When Sr3Mg2In3 (Cmcm, no. 63) is calculated with r2SCAN, the imaginary dielectric function ε2 (interband only) at 3 eV is 9.7 and the imaginary dielectric function ε2 (interband only) at 5 eV is 3.3.
When Hf3Rh4Ge2Si2 (Immm, no. 71) is calculated with r2SCAN, the imaginary dielectric function ε2 (interband only) at 0.5 eV is 46, the imaginary dielectric function ε2 (interband only) at 0.75 eV is 25, the imaginary dielectric function ε2 (interband only) at 1 eV is 16, the imaginary dielectric function ε2 (interband only) at 1.25 eV is 19, the imaginary dielectric function ε2 (interband only) at 1.5 eV is 23 and the imaginary dielectric function ε2 (interband only) at 2 eV is 22.
We ran r2SCAN on Sr2PbGe2 (Cmmm) and found that its imaginary dielectric function ε2 (interband only) at 3 eV is 12 and its imaginary dielectric function ε2 (interband only) at 5 eV is 5.8.
We ran r2SCAN on Mg2Ag3Ga4 (C2/m) and found that its imaginary dielectric function ε2 (interband only) at 0.5 eV is 142, its imaginary dielectric function ε2 (interband only) at 0.75 eV is 83, its imaginary dielectric function ε2 (interband only) at 1 eV is 58, its imaginary dielectric function ε2 (interband only) at 1.25 eV is 41, its imaginary dielectric function ε2 (interband only) at 1.5 eV is 33 and its imaginary dielectric function ε2 (interband only) at 2 eV is 19.
When ScMgAgGa (F-43m) is calculated with r2SCAN, the imaginary dielectric function ε2 (interband only) at 0.5 eV is 15, the imaginary dielectric function ε2 (interband only) at 0.75 eV is 17, the imaginary dielectric function ε2 (interband only) at 1 eV is 33, the imaginary dielectric function ε2 (interband only) at 1.25 eV is 34, the imaginary dielectric function ε2 (interband only) at 1.5 eV is 20 and the imaginary dielectric function ε2 (interband only) at 2 eV is 13.
When SrCaPd2 (Amm2, no. 38) is calculated with r2SCAN, the imaginary dielectric function ε2 (interband only) at 0.5 eV is 34, the imaginary dielectric function ε2 (interband only) at 0.75 eV is 32, the imaginary dielectric function ε2 (interband only) at 1 eV is 35, the imaginary dielectric function ε2 (interband only) at 1.25 eV is 26, the imaginary dielectric function ε2 (interband only) at 1.5 eV is 19 and the imaginary dielectric function ε2 (interband only) at 2 eV is 12.
We ran r²SCAN+rVV10 on Fr2TlBr4 (I4/mmm) and found that its imaginary dielectric function ε2 (interband only) at 0.5 eV is 0.00, its imaginary dielectric function ε2 (interband only) at 0.75 eV is 0.00, its imaginary dielectric function ε2 (interband only) at 1 eV is 0.00, its imaginary dielectric function ε2 (interband only) at 1.25 eV is 0.00, its imaginary dielectric function ε2 (interband only) at 1.5 eV is 0.00 and its imaginary dielectric function ε2 (interband only) at 2 eV is 0.97.
We ran r2SCAN on SrMgRh (P-62m, no. 189) and found that its imaginary dielectric function ε2 (interband only) at 0.5 eV is 65, its imaginary dielectric function ε2 (interband only) at 0.75 eV is 51, its imaginary dielectric function ε2 (interband only) at 1 eV is 34, its imaginary dielectric function ε2 (interband only) at 1.25 eV is 35, its imaginary dielectric function ε2 (interband only) at 1.5 eV is 23 and its imaginary dielectric function ε2 (interband only) at 2 eV is 14.
We ran r2SCAN on Sc6Cu5Ga (Cmmm) and found that its imaginary dielectric function ε2 (interband only) at 3 eV is 9.5 and its imaginary dielectric function ε2 (interband only) at 5 eV is 11.
When Mg3RhIr2Sn3 (P-62m, no. 189) is calculated with r2SCAN, the imaginary dielectric function ε2 (interband only) at 0.5 eV is 64, the imaginary dielectric function ε2 (interband only) at 0.75 eV is 50, the imaginary dielectric function ε2 (interband only) at 1 eV is 36, the imaginary dielectric function ε2 (interband only) at 1.25 eV is 27, the imaginary dielectric function ε2 (interband only) at 1.5 eV is 18 and the imaginary dielectric function ε2 (interband only) at 2 eV is 13.
When CaPt2Si (P6_222, no. 180) is calculated with r2SCAN, the imaginary dielectric function ε2 (interband only) at 0.5 eV is 36, the imaginary dielectric function ε2 (interband only) at 0.75 eV is 31, the imaginary dielectric function ε2 (interband only) at 1 eV is 28, the imaginary dielectric function ε2 (interband only) at 1.25 eV is 26, the imaginary dielectric function ε2 (interband only) at 1.5 eV is 19 and the imaginary dielectric function ε2 (interband only) at 2 eV is 11.
When Rh4Sn3Si (Pm) is calculated with r2SCAN, the imaginary dielectric function ε2 (interband only) at 3 eV is 11 and the imaginary dielectric function ε2 (interband only) at 5 eV is 10.